Simulation summary

* ordered PbS₀.₂₅Se₀.₂₅Te₀.₅ in Pm, #6: rev-vdW-DF2 formation energy from the elements -0.47 eV atom⁻¹
* RbKLa2S4 in C2/m: PET-OMat-S (machine-learned potential) formation energy from the elements -1.91 eV atom⁻¹
* ordered Ta₀.₂₅Nb₀.₇₅P in R3̄m, #166: optB88-vdW (remark: doubtful: it includes the strain energy of another functional's geometry) formation energy from the elements -0.58 eV atom⁻¹
* Zr5CN4 in C2/m: MACE-MPA-0 (machine-learned potential) formation energy from the elements -1.61 eV atom⁻¹